## Ba6AgN (R-3), neutral N vacancy, supercell size: 32 atoms, reference: pure elements
PBEsol results
formation energy: 1.37 eV

## InGa3Se4, Si substituting for Ga (site 1 of 3) in a sheet, 8.33% Si
HSE06 results
theoretical maximum bandgap in the neighbourhood of the Fermi energy: 2.209 eV
theoretical gap between the highest occupied and lowest unoccupied levels: 0.000 eV

## Ca2MnPd9 (P4/mmm), neutral H interstitial, supercell size: 24 atoms, reference: pure elements
r2SCAN results
formation energy: -0.49 eV

## pyrite-type SnO2, O-site Si, substitution level 1/16
LDA results
remark: doubtful: it includes the strain energy of another functional's geometry
ΔE_sub: 6.12 eV

## SrWGaO5 (C2/c), (010) slab, thickness t = 9.1 Å
PBEsol results
E_vac − E_CBM: 3.61 eV

## LaNiBi (P6_3/mmc)
HSE06 results
DOS near E_F (about ±0.4 eV): 0.333 states/eV per atom

## Hg4STe3 (P-4m2)
AM05 results
remark: doubtful: it includes the strain energy of another functional's geometry
enthalpy of formation: -0.13 eV/atom

## ZrGaSe (P4/nmm), (100) slab, thickness t = 9.1 Å
HSE06 results
remark: doubtful: it includes the strain energy of another functional's geometry
surface formation energy: 1.45 J m⁻²

## NiSn4 (P4/nbm)
PBEsol results
DOS near E_F (about ±0.2 eV): 0.509 states/eV per atom

## La4Ni5PtMn2Si8 (I-42m)
N12 results
DOS near E_F (about ±0.4 eV): 0.615 states/eV per atom
spin polarisation of the electronic states near the Fermi level: -3.74 %
largest single-site spin moment (m_max): 2.478 Bohr magnetons

## Ca4ZnAl (P4/mmm), neutral Zn vacancy, supercell of 24 atoms
HSE06 results
DOS near E_F (about ±0.4 eV): 0.640 states/eV per atom

## In2AlAs3 (C2), (100) slab, thickness t = 12.6 Å
BLYP results
remark: doubtful: it includes the strain energy of another functional's geometry
surface formation energy: 0.46 J m⁻²

## V3Au2 (I4/mmm), (110) slab, thickness t = 4.3 Å
LDA results
DOS near E_F (about ±0.2 eV): 0.902 states/eV per atom

## Mo2C (Pbcn), (110) slab, thickness t = 7.4 Å
PBEsol results
theoretical band gap E_g: 0.00 eV
experimental value: bulk Mo2C (alpha-Mo2C, orthorhombic, Pbcn): band gap 0 eV (a metal, no gap)

## YGaF6 (Fm-3m), Y-site Hf, substitution level 1/8
optB88-vdW results
theoretical maximum bandgap in the neighbourhood of the Fermi energy: 6.496 eV
theoretical gap between the highest occupied and lowest unoccupied levels: 0.000 eV

## Au4Ag4Sn (I4/mmm), (110) slab, thickness t = 18.9 Å
PET-OMat-S (machine-learned potential) results
surface formation energy: 0.91 J m⁻²